Task: estimate the r2SCAN result for NbMoRh6 (P4/mmm, no. 123).
Answer: CIE L* 87, a* -1, CIELAB b* (+ yellow, − blue) 0.00 and C* (CIELAB color) 1

Q: What does r2SCAN+rVV10 give for KCeTeBr2 (Cmcm, no. 63)?
A: The electron effective mass is 0.55 m0.

Q: What does r2SCAN shifted to the HSE06 gap give for Na4Tb3ScS8 (R-3m)?
A: The long-wavelength index of refraction is 2.25, the high-frequency dielectric constant is 5.07, the refractive index at 589 nm is 2.37, the long-wavelength birefringence is 0.130, the optical birefringence at 589 nm is 0.166 and the Abbe's number is 14.

Task: estimate the r2SCAN result for CuAgZn (Imm2, no. 44).
Answer: N_3d(EF) of Cu in states/(eV·Cu atom) 0.075, N_4d(EF) of Ag in states/(eV·Ag atom) 0.040 and N_3d(EF) of Zn in states/(eV·Zn atom) 0.006

Q: What does r2SCAN+rVV10 give for C8H6Br2HgN4 (P21/c, no. 14)?
A: The 1s-projected electron count per H site in the occupied bands is 0.7, the centre of gravity of the occupied H 1s states with respect to the top of the valence band is -6.15 eV, the 4p-projected electron count per Br site in the occupied bands is 5.5 and the centre of gravity of the occupied Br 4p states with respect to the top of the valence band is -1.53 eV.

Q: What does r2SCAN give for Sr2Au2Ga (C2/m, no. 12)?
A: The Drude plasma energy ħΩ_p is 2.93 eV, the √⟨v_F²⟩ is 3.64 ×10⁵ m/s, the λ × ρ0 is 24.0 ×10⁻¹⁶ Ω m², the minimum plasma frequency is 2.23 eV, the highest plasma frequency ωp in any direction is 3.36 eV and the ρλ along the most favorable axis is 18.8 ×10⁻¹⁶ Ω m².

Q: What does r2SCAN give for Mg2Co5InB2 (P4/mbm, no. 127)?
A: The nearest-neighbour Co–B distance is 2.01 Å, the nearest-neighbour Mg–B distance is 2.57 Å and the nearest-neighbour Co–In distance is 2.60 Å.

Q: What does r2SCAN+rVV10 give for tin(II) hydrogen phosphate (P21/c, no. 14)?
A: The elastic stiffness C11 is 91.3 GPa, the elastic stiffness C12 is 18.1 GPa, the elastic stiffness C13 is 38.9 GPa, the elastic stiffness C22 is 49.7 GPa, the elastic stiffness C23 is 4.8 GPa and the elastic stiffness C33 is 62.1 GPa.

Task: estimate the r2SCAN result for CaBi2TiO6 (R3).
Answer: electron density-of-states effective mass 5.3 m0, effective DOS Nc (T = 300 K) 3.1e+20 per cm³, energy offset of the second conduction band from the first 0.10 eV, mh* 6.6 m0, mh* (DOS) 15 m0 and effective density of states at the valence band edge at 300 K 1.5e+21 per cm³

Q: What does r2SCAN+rVV10 give for Ca3PtSn3Bi2 (P-62m, no. 189)?
A: The average Bader volume of Ca is 15.3 Å³, the average Bader volume of Pt is 27.1 Å³, the average Bader volume of Sn is 29.6 Å³ and the average Bader volume of Bi is 42.6 Å³.

Q: What does r2SCAN+rVV10 give for PbTcCl6 (C2/m, no. 12)?
A: The centre of gravity of the occupied Cl 3p states with respect to the top of the valence band is -2.29 eV.

Q: What does r2SCAN give for Sr2Au4Zn2Ga (I4/mmm, no. 139)?
A: The 4p-projected electron count per Ga site in the occupied bands is 3.1 and the EF-referenced center of mass of the occupied Ga 4p partial DOS is -2.92 eV.

Task: estimate the r2SCAN result for Zr6FeCu (I4/mmm, no. 139).
Answer: principal EFG component Vzz at the Fe site -1.33 ×10²¹ V/m², electric field gradient asymmetry η at the iron nucleus 0.13, principal EFG component Vzz at the Cu site -1.79 ×10²¹ V/m², electric field gradient asymmetry η at the copper nucleus 0.02, unsigned quadrupole coupling constant (QCC) of Cu 9.54 MHz and position of the highest-frequency peak in the copper NQR spectrum 4.77 MHz

Q: What does r2SCAN+U give for Ca3Ge3V2O12 (P-1, no. 2)?
A: The hull distance is 0.0 meV per atom and the volumetric mass density is 4.47 g/cm³.

Task: estimate the r2SCAN result for CuAuSe2S2 (P21/m, no. 11).
Answer: average Bader volume of Cu 14.3 Å³, average Bader volume of Au 21.1 Å³, average Bader volume of Se 24.0 Å³ and average Bader volume of S 22.2 Å³

Q: What does r2SCAN give for LaScIr2Al (I-4m2, no. 119)?
A: The principal EFG component Vzz at the La site is 9.53 ×10²¹ V/m², the electric field gradient asymmetry η at the lanthanum nucleus is 0.00, the unsigned quadrupole coupling constant (QCC) of La is 47.5 MHz, the position of the highest-frequency peak in the lanthanum NQR spectrum is 10.2 MHz, the principal EFG component Vzz at the Sc site is 2.27 ×10²¹ V/m² and the electric field gradient asymmetry η at the scandium nucleus is 0.00.

Q: What does r2SCAN give for SrFeAl3 (Pm-3m)?
A: The Drude plasma energy ħΩ_p is 1.95 eV, the √⟨v_F²⟩ is 3.90 ×10⁵ m/s, the λ × ρ0 is 53.2 ×10⁻¹⁶ Ω m² and the current spin polarization is 38 %.

Q: What does r2SCAN+rVV10 give for AuGaTe4 (C2/m, no. 12)?
A: The hyperbolic window width is 0.00 eV and the interband ε2 averaged over 800–2500 nm is 47.

Q: What does r2SCAN give for Gd2Pd2O5 (P42/m, no. 84)?
A: The nearest-neighbour Pd–O distance is 2.01 Å and the nearest-neighbour Gd–O distance is 2.27 Å.

Task: estimate the r2SCAN result for Zn3Ga2Se6 (R3, no. 146).
Answer: energy separation between the two highest valence bands 0.03 eV

Task: estimate the r2SCAN + spin-orbit coupling result for CoRhGa2 (Fm-3m, no. 225).
Answer: magneto-crystalline anisotropy energy density K_MCA -0.53 MJ/m³ and magnetocrystalline energy -0.17 meV per magnetic atom

Q: What does r2SCAN+rVV10 shifted to the HSE06 gap give for Sr2MgCl6 (P21/c)?
A: The long-wavelength index of refraction is 1.74, the high-frequency dielectric constant is 3.02, the refractive index at 589 nm is 1.76, the long-wavelength birefringence is 0.015, the optical birefringence at 589 nm is 0.015 and the Abbe's number is 48.

Q: What does HSE06 give for BaLaAsO (Pmc21, no. 26)?
A: The calculated energy gap is 1.0 eV.

Task: estimate the r2SCAN+rVV10 result for C10H8CdCl2N2 (Pban, no. 50).
Answer: electron effective mass 5.50 m0